Q: What does HSE06 give for CdZn2STeSe [No. 8]?
A: The ρ is 5.176 g/cm³, the mean nearest-neighbor separation is 2.474 angstrom, the a-axis length is 21.66 angstrom, the unit-cell parameter b is 4.183 angstrom, the lattice constant c is 7.237 angstrom and the angle β between the conventional lattice vectors a and c is 109.5 degrees.